r²SCAN predicts that Zr8CN [Fm-3m, No. 225] has a lowest optical phonon at the zone centre (negative if imaginary) of 72.12 cm⁻¹.
HSE06+D3(BJ) gives H2InIBr4 [P1] an electron effective mass of 0.61 m_e.
DFT-LDA gives CoMn [Pm-3m, No. 221] a density of states within about 0.4 eV of the Fermi level of 1.044 states/eV per atom, a spin polarisation near the Fermi level of 63.93 % and a largest spin moment on one atom of 2.658 μB.
r²SCAN gives NaAgF6 [R-3] (+2% uniaxial strain along [1-100], other dimensions held) a static dielectric constant of 4.1.
PET-OMat-S (machine-learned potential) gives Ag2HgSiS2Se2 [C2, No. 5] a volume of 24.7 Å³/atom.
CHGNet 0.3.0 (machine-learned potential) predicts that MoB3 [R-3m, No. 166] (+2.4% biaxial strain in the (0001) plane) has an energy relative to the unstrained cell of 10.76 meV/atom and a mean in-plane stress, positive in tension of 7.592 GPa.
HSE06+D3(BJ) gives InGeS3 [C2/m] a computed band gap of 1.48 eV.
GW (G₀W₀@r²SCAN) predicts that In2Si2O7 [C2/m] has a computed smallest direct gap of 5.333 eV.